* alpha-GaN, +1.5% biaxial strain in the (11-20) plane: Tersoff (force field) lowest Γ-point phonon frequency excluding acoustic modes (imaginary reported as negative) 154.3 cm^-1
* C2 Si1 W1 in P63mc, #186, -2% biaxial strain in the (0001) plane: PBE lowest Γ-point phonon frequency excluding acoustic modes (imaginary reported as negative) 59.15 cm^-1
* ordered Si0.5Ge0.5 in I-4m2, #119: PBEsol lowest Γ-point phonon frequency excluding acoustic modes (imaginary reported as negative) 83.76 cm^-1
* ordered Sn0.5Ge0.5S2 in I-4, #82: PET-OMAD-S (machine-learned potential) lowest Γ-point phonon frequency excluding acoustic modes (imaginary reported as negative) 76.48 cm^-1
* Pt2 Tl1 Zn1 in P4/mmm, #123: PET-OMat-S (machine-learned potential) lowest Γ-point phonon frequency excluding acoustic modes (imaginary reported as negative) 38.15 cm^-1
* NaLiC2 in Imm2, +3% biaxial strain in the (010) plane: PBE lowest Γ-point phonon frequency excluding acoustic modes (imaginary reported as negative) 170.3 cm^-1
* Li3 Os4 Si3 in C2/m, #12: PET-MAD-S 1.6 (machine-learned potential) lowest Γ-point phonon frequency excluding acoustic modes (imaginary reported as negative) 92.86 cm^-1
* ordered Ge0.875Si0.125 in Pmm2, #25: PET-MAD-S 1.6 (machine-learned potential) lowest Γ-point phonon frequency excluding acoustic modes (imaginary reported as negative) 73.83 cm^-1